Simulation summary

(110) CaZn3Ge2 surface in C2/m, #12, 7.8 Å thick by GGA-PBEsol -> surface energy σ 0.8 J/m2
(100) BaGaAl surface in P4/nmm, #129, 11.1 Å thick by PBEsol+D3(BJ) (remark: doubtful: it includes the strain energy of another functional's geometry) -> surface energy σ 1.0 J/m2
(10-11) 4H hexagonal silver surface, 4.2 Å thick by CHGNet 0.3.0 (machine-learned potential) -> surface energy σ 0.6 J/m2 [experiment: Ag (Fm-3m): mean surface energy = 1.14 J/m² (crystal-vapor)]
(100) Rb2GeClBr3 surface in Immm, #71, 12.9 Å thick by PBEsol+D3(BJ) (remark: doubtful: it includes the strain energy of another functional's geometry) -> surface energy σ 0.3 J/m2
Y6CSe5 in C2/m, (010) surface, 11.9 Å film by HSE (remark: doubtful: it includes the strain energy of another functional's geometry) -> surface energy σ 0.8 J/m2
Y2NiF8 in C2/m, (110) surface, 11.0 Å film by r²SCAN -> surface energy σ 1.1 J/m2
Ba2GaSe in Cmcm, (001) surface, 9.1 Å film by GGA-PBEsol -> surface energy σ 0.6 J/m2
(001) TaW2Mo8 surface in C2/m, #12, 17.8 Å thick by r²SCAN -> surface energy σ 3.5 J/m2